Computed values

With PBEsol on rescaled r2SCAN geometries, we obtain for B bound to the Ti vacancy in titanium nitride (space group Fm-3m) (remark: not checked against measurements) a log10 of the vacancy-to-host-atom ratio at which half of the boron is trapped at 100 °C of -53.1, a log10 of the vacancy-to-host-atom ratio at which half of the boron is trapped at 400 °C of -29.6 and a log10 of the vacancy-to-host-atom ratio at which half of the boron is trapped at 800 °C of -18.7.